Calculated properties

GeBiInSe$_4$, sheet by DFT (LDA) (remark: doubtful: the gap is so narrow that the bands may be inverted) => electron band mass 0.13 m_0
Ga6AlN7 [C2/m], +1% biaxial strain in the (100) plane, other dimensions held by DFT (r2SCAN) (remark: doubtful) => electron band mass 0.26 m_0
MoSeTe [P$\bar{6}$m2] by optB88-vdW => electron band mass 0.71 m_0
cubic perovskite TiPbO$_3$ by DFT (r2SCAN) (remark: doubtful) => electron band mass 0.72 m_0
HfZrO4 [P-4m2], +1% uniaxial strain along [110] by vdW-DF2 => electron band mass 0.96 m_0
WTiO$_5$ [I4mm] by DFT-PBEsol (remark: doubtful) => electron band mass 0.37 m_0
Sc2GaAlO6 [P-6m2], -2.25% uniaxial strain along [1-100] by DFT (r2SCAN) => electron band mass 0.59 m_0
MoWO$_6$ [P2$_1$], +2% biaxial strain in the (001) plane, other dimensions held by DFT-PBEsol (remark: doubtful) => electron band mass 0.41 m_0
Zn$_2$TlNaF$_6$ [Pmm2], at 7.5 GPa by WC => electron band mass 0.58 m_0
Al$_2$GaInO$_6$ [Cm], +1% biaxial strain in the (001) plane by DFT-PBE => electron band mass 0.27 m_0
CsLiNb2O6 [R32] by DFT-PBEsol => electron band mass 0.39 m_0
AlGa$_5$P$_5$As [Cm], at 0.5 GPa by DFT-PBE (remark: doubtful) => electron band mass 0.24 m_0
Ca2ZrTiO6 [Pmm2] by DFT-PBE (remark: doubtful) => electron band mass 1.00 m_0
LiInS2 [Pmmm] by DFT-PBE => electron band mass 0.52 m_0
MgCaZnO3 [P3m1] by DFT-PBEsol => electron band mass 0.29 m_0
La2Zr2O7 [Fd-3m], +0.5% uniaxial strain along [111] by DFT-PBEsol => electron band mass 0.97 m_0
Zr$_2$Hf$_3$S$_{10}$ [C2/m], +2% uniaxial strain along [010] by PBE+D3(BJ) => electron band mass 0.60 m_0
HgMgSeTe [R3m] by PBE+D3(BJ) (remark: doubtful: the gap is so narrow that the bands may be inverted) => electron band mass 0.04 m_0
Mo$_2$S$_3$Se [P3m1], -3% uniaxial strain along [0001], other dimensions held by GFN1-xTB (tight binding) (remark: doubtful: it relaxed to a cell whose proportions differ from the given one's by over 8%) => electron band mass 0.80 m_0
Na5AgF6 [P2/m], +1.6% uniaxial strain along [100] by PBE+D3 => electron band mass 0.69 m_0
ZnMgO$_2$ [P3m1], -0.5% biaxial strain in the (0001) plane by PW91 => electron band mass 0.26 m_0
Na2AgBi3S6 [C2/m], -0.5% biaxial strain in the (001) plane by DFT (r2SCAN) => electron band mass 0.26 m_0
GeSi$_3$O$_8$ [Pmmm], -1.5% uniaxial strain along [001] by DFT-PBEsol => electron band mass 0.43 m_0
AlScCu$_2$O$_4$ [C2/m], +0.5% uniaxial strain along [010] by DFT-PBEsol => electron band mass 0.65 m_0
SnSi$_4$C$_5$ [I$\bar{4}$] by DFT-PBE (remark: doubtful) => electron band mass 0.31 m_0
cubic ZrSrO$_3$ [Pm$\bar{3}$m] by DFT-PBE => electron band mass 0.51 m_0
Al$_3$In$_4$ScN$_8$ [Pm], on the lattice of ScGa4Al3N8 by DFT (r2SCAN) => electron band mass 0.28 m_0
LiScF4 [R-3m] by DFT-PBE (remark: doubtful) => electron band mass 8.24 m_0
Be$_2$KBO$_3$F$_2$ [R32], at 15 GPa by DFT-PBEsol => electron band mass 3.26 m_0
ZrSn$_4$Se$_{10}$ [P$\bar{3}$m1] by optB88-vdW => electron band mass 0.42 m_0
zinc blende ZnS by DFT-PBE => electron band mass 0.18 m_0; vs experimental value: electron mass 0.34 m_e (zincblende, average mass at zone centre)
AlAgS$_2$ [P3m1], +2% uniaxial strain along [1-100], other dimensions held by DFT (r2SCAN) => electron band mass 0.22 m_0